Calculated properties

Zr6Ni7Al16 (space group Fm-3m) was studied in DFT-r2SCAN (remark: −3.08 eV on another face), where its *CO adsorption energy ΔE from r2SCAN equals -3.30 eV.
A neutral oxygen vacancy defect in Li4Cu3Mn3Sn2O16 (space group C2/m, #12) was studied in DFT-r2SCAN, where its change in net spin moment caused by a single vacancy equals -2 μ_B.
Within DFT-r2SCAN, Ta5W4 (space group I4/mmm, #139) is found to have an atomic volume of 16.9 Å³/atom.
Within RPBE, the (001) face of In5Bi2Te (space group Cm, #8) (remark: relaxed again to a volume 11% larger than its try's) is found to have an E_ads(O) from RPBE of 0.46 eV, a ΔE_CO* (RPBE) of -0.01 eV and a RPBE adsorption energy of O relative to that of CO of 0.47 eV.
Within r2SCAN+rVV10, the (110) face of Ag2GeTe2S (space group Cmc21, #36) is found to have a specific surface energy of 0.33 J m-2.
Within DFT-r2SCAN, the (010) face of MgHg2Se3 (space group Imm2, #44) is found to have a specific surface energy of 0.20 J m-2.
cubic LaTiO3 (space group Pm-3m, #221) was studied in DFT-r2SCAN, where its bulk modulus equals 200 GPa.
Al2SiO5 (space group Cmcm, #63) was studied in r2SCAN (on a learned potential's structures, which DFT didn't relax again where its forces were small, with any size correction from that potential's own relaxations), where its E_m (Cu_i, lowest-barrier path) equals 1.448 eV.